Lu2Br5 in P2_1/m, uniaxial strain ε = -1.5% along [010] by HSE06+D3(BJ) (remark: doubtful: the average over energy may be far from the value at the Fermi level itself, and can even change the other way) => electronic density of states near the Fermi level (within about 0.4 eV) 0.336 states/eV per atom
IrGe in P63mc by HSEsol => calculated VBM–CBM gap 0.00 eV; vs lab value: IrGe (phase not stated): band gap = 0 eV (a metal, no gap)
TiPtO4 in Immm by DFT-r2SCAN => electron band mass 0.63 m0
Sc5Co4Pd in P4/mmm, -3% biaxial strain parallel to (001), zero out-of-plane strain by DFT-r2SCAN => electronic density of states near the Fermi level (within about 0.2 eV) 0.372 states/eV per atom, average in-plane stress (tensile positive) -9.958 GPa